First-principles data

K1 Na2 O4 P1 in I$\bar{4}$2m by DD-r2SCANH => energy by which the lowest direct gap exceeds the band gap with the DD-r2SCANH functional 0.23 eV
La1 Li2 Mg1 in Fm$\bar{3}$m by DFT-r2SCAN => mass density 2.90 g/cm3, signed distance to the hull of all other phases (positive above) 83 meV per atom, cohesion energy 2.18 eV atom⁻¹, density of states at the Fermi level 1.40 per eV per atom
F11 K3 Si2 in Cmme by r2SCAN+rVV10 => mean atomic volume 15 Å3/atom
Cu1 In1 La1 in P$\bar{6}$2m by DFT-r2SCAN => compression modulus 66 GPa
Ca2 Co1 O4 in I4/mmm, transition: Néel by PBE force theorem, Monte Carlo => Néel temperature from the magnetic force theorem 324 K
CsLaIrH5 in P4/nmm by DFT-r2SCAN => formation enthalpy -0.6 eV atom⁻¹
Li8 O10 Sb2 in P$\bar{1}$ by DFT-HSE06 => calculated E$_{g}$ (direct) 4.21 eV
NaLuS2 in R-3m by DFT-r2SCAN => mass density 5.04 g/cm3, signed distance to the hull of all other phases (positive above) -175 meV per atom, cohesion energy 4.93 eV atom⁻¹
Gd1 O6 Sc1 W1 in P2$_{1}$ by r2SCAN+U => mass density 6.97 g/cm3, signed distance to the hull of all other phases (positive above) 52 meV per atom
Eu1 O2 Rb1 in R$\bar{3}$m by DFT-PBE => magnetic moment per atom 1.5 Bohr magnetons per atom
F6 In1 La1 in C2 by DFT-r2SCAN => mass density 5.91 g/cm3, signed distance to the hull of all other phases (positive above) 60 meV per atom, cohesion energy 5.05 eV atom⁻¹
Au1 In1 Ti1 in F$\bar{4}$3m by DFT-r2SCAN => formation enthalpy -0.4 eV atom⁻¹